Calculated properties

Ag2ScAl (Fm-3m) (averaged over orientations, single crystal with fully diffuse surfaces) was studied in RPBE + a Boltzmann size-effect model (remark: not checked against measurements; its bulk resistivity comes from a calculation that missed its lab check), where its line resistivity at 295 K (5 nm CD, aspect ratio 1) equals 48.7 micro-ohm cm, its line resistivity at 295 K (10 nm CD, aspect ratio 1) equals 33.7 micro-ohm cm, its line resistivity at 295 K (20 nm CD, aspect ratio 1) equals 26.3 micro-ohm cm and its line resistivity at 295 K (50 nm CD, aspect ratio 1) equals 22.1 micro-ohm cm.
Within r²SCAN + a Boltzmann size-effect model, titanium monoboride (TiB) (Pnma) ((101) single crystal, in-plane transport perpendicular to [010], fully diffuse surface scattering (p = 0)) (remark: not checked against measurements; its bulk resistivity comes from a calculation that missed its lab check) is found to have a line resistivity at 295 K (5 nm CD, aspect ratio 1) of 64.2 micro-ohm cm, a line resistivity at 295 K (10 nm CD, aspect ratio 1) of 43.5 micro-ohm cm and a line resistivity at 295 K (20 nm CD, aspect ratio 1) of 33.3 micro-ohm cm.
Rh2Si (Pnma) ((010) single crystal, in-plane transport perpendicular to [100], fully diffuse surface scattering (p = 0)) was studied in r²SCAN + a Boltzmann size-effect model (remark: not checked against measurements; its bulk resistivity comes from a calculation that missed its lab check), where its line resistivity at 295 K (5 nm CD, aspect ratio 1) equals 60.1 micro-ohm cm, its line resistivity at 295 K (10 nm CD, aspect ratio 1) equals 50.7 micro-ohm cm and its line resistivity at 295 K (20 nm CD, aspect ratio 1) equals 46.3 micro-ohm cm.
Within r²SCAN + a Boltzmann size-effect model, AuGa2 (Fm-3m) ((111) top surface, current in that plane and perpendicular to [10-1], single crystal with fully diffuse surfaces) (remark: not checked against measurements; its bulk resistivity comes from a calculation that missed its lab check) is found to have a line resistivity at 295 K (5 nm CD, aspect ratio 1) of 31.2 micro-ohm cm, a line resistivity at 295 K (10 nm CD, aspect ratio 1) of 20.6 micro-ohm cm and a line resistivity at 295 K (20 nm CD, aspect ratio 1) of 15.2 micro-ohm cm.
LiRuIn2 (Fm-3m) ((001) top surface, current in that plane and perpendicular to [110], single crystal with fully diffuse surfaces) was studied in r²SCAN + a Boltzmann size-effect model (remark: not checked against measurements; its bulk resistivity comes from a calculation that missed its lab check), where its line resistivity at 295 K (5 nm CD, aspect ratio 1) equals 29.8 micro-ohm cm, its line resistivity at 295 K (10 nm CD, aspect ratio 1) equals 20.5 micro-ohm cm and its line resistivity at 295 K (20 nm CD, aspect ratio 1) equals 15.7 micro-ohm cm.
Within PBEsol + a Boltzmann size-effect model, cubic Laves phase Al2Lu (Fd-3m) (averaged over orientations, single crystal with fully diffuse surfaces) (remark: not checked against measurements; its bulk resistivity comes from a calculation that missed its lab check) is found to have a line resistivity at 295 K (5 nm CD, aspect ratio 1) of 53.4 micro-ohm cm, a line resistivity at 295 K (10 nm CD, aspect ratio 1) of 38.6 micro-ohm cm, a line resistivity at 295 K (20 nm CD, aspect ratio 1) of 31.1 micro-ohm cm and a line resistivity at 295 K (50 nm CD, aspect ratio 1) of 26.9 micro-ohm cm.
Ru2YSi2 (I4/mmm) ((001) single crystal, in-plane transport perpendicular to [100], fully diffuse surface scattering (p = 0)) was studied in r²SCAN + a Boltzmann size-effect model (remark: not checked against measurements; its bulk resistivity comes from a calculation that missed its lab check), where its line resistivity at 295 K (5 nm CD, aspect ratio 1) equals 58.6 micro-ohm cm, its line resistivity at 295 K (10 nm CD, aspect ratio 1) equals 37.7 micro-ohm cm and its line resistivity at 295 K (20 nm CD, aspect ratio 1) equals 27.4 micro-ohm cm.
NiAs-type platinum monobismuthide (P63/mmc) (grain-boundary-free, perfectly rough surfaces (p = 0), orientationally averaged) was studied in RPBE + a Boltzmann size-effect model (remark: not checked against measurements; its bulk resistivity comes from a calculation that missed its lab check), where its line resistivity at 295 K (5 nm CD, aspect ratio 1) equals 33.4 micro-ohm cm, its line resistivity at 295 K (10 nm CD, aspect ratio 1) equals 22.8 micro-ohm cm, its line resistivity at 295 K (20 nm CD, aspect ratio 1) equals 17.5 micro-ohm cm and its line resistivity at 295 K (50 nm CD, aspect ratio 1) equals 14.5 micro-ohm cm.
Within r²SCAN + a Boltzmann size-effect model, LiPdIn2 (Fm-3m) ((110) top surface, current in that plane and perpendicular to [1-10], single crystal with fully diffuse surfaces) (remark: not checked against measurements; its bulk resistivity comes from a calculation that missed its lab check) is found to have a line resistivity at 295 K (5 nm CD, aspect ratio 1) of 28.6 micro-ohm cm, a line resistivity at 295 K (10 nm CD, aspect ratio 1) of 19.3 micro-ohm cm and a line resistivity at 295 K (20 nm CD, aspect ratio 1) of 14.4 micro-ohm cm.
Within PBEsol + a Boltzmann size-effect model, L12 ScPd3 (Pm-3m) (averaged over orientations, single crystal with fully diffuse surfaces) (remark: not checked against measurements; its bulk resistivity comes from a calculation that missed its lab check) is found to have a line resistivity at 295 K (5 nm CD, aspect ratio 1) of 38.2 micro-ohm cm, a line resistivity at 295 K (10 nm CD, aspect ratio 1) of 25.5 micro-ohm cm, a line resistivity at 295 K (20 nm CD, aspect ratio 1) of 18.6 micro-ohm cm and a line resistivity at 295 K (50 nm CD, aspect ratio 1) of 14.3 micro-ohm cm.
Within r²SCAN + a Boltzmann size-effect model, BiPd (P63/mmc) ((11-20) single crystal, transport along [0001], fully diffuse surface scattering (p = 0)) (remark: not checked against measurements; its bulk resistivity comes from a calculation that missed its lab check) is found to have a line resistivity at 295 K (5 nm CD, aspect ratio 1) of 43.1 micro-ohm cm, a line resistivity at 295 K (10 nm CD, aspect ratio 1) of 27.8 micro-ohm cm and a line resistivity at 295 K (20 nm CD, aspect ratio 1) of 19.8 micro-ohm cm.
hexagonal close-packed titanium ((10-11) single crystal, transport along [-12-10], fully diffuse surface scattering (p = 0)) was studied in PBEsol + a Boltzmann size-effect model (remark: not checked against measurements; the lattice has imaginary phonons at 295 K in one or more functionals), where its line resistivity at 295 K (5 nm CD, aspect ratio 1) equals 72.4 micro-ohm cm, its line resistivity at 295 K (10 nm CD, aspect ratio 1) equals 60.2 micro-ohm cm and its line resistivity at 295 K (20 nm CD, aspect ratio 1) equals 54.3 micro-ohm cm.